Simulation summary

Task: estimate the r2SCAN result for the interface between Mg$_{0.9}$Al$_{0.1}$O$_{1.05}$ and 4H-SiC (remark: a learned potential made the glass).
Answer: density of the insulating layer 2.874 g/cm^3 and ε$_{∞}$ of the gate dielectric 2.842

Q: What does r2SCAN give for the interface between P$_{0.9}$Mg$_{0.1}$O$_{2.35}$ and GaN (remark: a learned potential made the glass)?
A: The density of the insulating layer is 1.989 g/cm^3 and the ε$_{∞}$ of the gate dielectric is 2.007.

Task: estimate the r2SCAN result for amorphous Si0.6Ge0.4O2 on monolayer MoSe2 (remark: a learned potential made the glass; this method failed its lab check).
Answer: density of the insulating layer 2.782 g/cm^3 and ε$_{∞}$ of the gate dielectric 2.260